r2SCAN+rVV10 and r2SCAN gives orthorhombic Y2TeS2 [Immm] a strongest infrared line wavenumber of 262 cm-1, an integrated molar absorption coefficient of the strongest IR band of 1055 km/mol, a total infrared intensity of 2561 km/mol and a maximum polar LO phonon wavenumber of 367 cm-1.

r2SCAN+U and HSE06 gives monoclinic BaAg2NiF6 [P21/c] a strongest infrared line wavenumber of 372 cm-1, an integrated molar absorption coefficient of the strongest IR band of 308 km/mol, a total infrared intensity of 1985 km/mol and a maximum polar LO phonon wavenumber of 461 cm-1.

r²SCAN gives monoclinic Cs3AlGe2O7 [C2/c] a strongest infrared line wavenumber of 795 cm-1, an integrated molar absorption coefficient of the strongest IR band of 1095 km/mol, a total infrared intensity of 5965 km/mol and a maximum polar LO phonon wavenumber of 911 cm-1.

r2SCAN+rVV10 and r2SCAN predicts that monoclinic AgInAl4Te8 [C2] has a strongest infrared line wavenumber of 252 cm-1, an integrated molar absorption coefficient of the strongest IR band of 759 km/mol, a total infrared intensity of 3431 km/mol and a maximum polar LO phonon wavenumber of 354 cm-1.

r2SCAN+U and HSE06 gives orthorhombic CuNi3O4 [Cmmm] a strongest infrared line wavenumber of 418 cm-1, an integrated molar absorption coefficient of the strongest IR band of 1631 km/mol, a total infrared intensity of 4456 km/mol and a maximum polar LO phonon wavenumber of 612 cm-1.

r²SCAN predicts that monoclinic LiLaO2 [P21/c] has a strongest infrared line wavenumber of 233 cm-1, an integrated molar absorption coefficient of the strongest IR band of 699 km/mol, a total infrared intensity of 3196 km/mol and a maximum polar LO phonon wavenumber of 652 cm-1.

r2SCAN+rVV10 and r2SCAN gives Ba3YSb3 [C2/c] a strongest infrared line wavenumber of 124 cm-1, an integrated molar absorption coefficient of the strongest IR band of 366 km/mol, a total infrared intensity of 1694 km/mol and a maximum polar LO phonon wavenumber of 178 cm-1.

r2SCAN and HSE06 predicts that monoclinic Ca2InRuO6 [P21/c] has a strongest infrared line wavenumber of 548 cm-1, an integrated molar absorption coefficient of the strongest IR band of 1659 km/mol, a total infrared intensity of 11382 km/mol and a maximum polar LO phonon wavenumber of 737 cm-1.

r²SCAN gives cubic Tb3Cu3Sb4 [I-43d] a strongest infrared line wavenumber of 126 cm-1, an integrated molar absorption coefficient of the strongest IR band of 949 km/mol, a total infrared intensity of 1225 km/mol and a maximum polar LO phonon wavenumber of 201 cm-1.

r2SCAN and HSE06 gives Ba2MgIrO6 [Fm-3m] a strongest infrared line wavenumber of 600 cm-1, an integrated molar absorption coefficient of the strongest IR band of 3377 km/mol, a total infrared intensity of 9172 km/mol and a maximum polar LO phonon wavenumber of 700 cm-1.

r2SCAN+rVV10 and r2SCAN predicts that orthorhombic (H3O)CdCl3 [Pnma] has a strongest infrared line wavenumber of 2719 cm-1, an integrated molar absorption coefficient of the strongest IR band of 3464 km/mol, a total infrared intensity of 10526 km/mol and a maximum polar LO phonon wavenumber of 3222 cm-1.

r2SCAN+U and HSE06 predicts that CaW2O6 [C2/m] has a strongest infrared line wavenumber of 528 cm-1, an integrated molar absorption coefficient of the strongest IR band of 2222 km/mol, a total infrared intensity of 9082 km/mol and a maximum polar LO phonon wavenumber of 774 cm-1.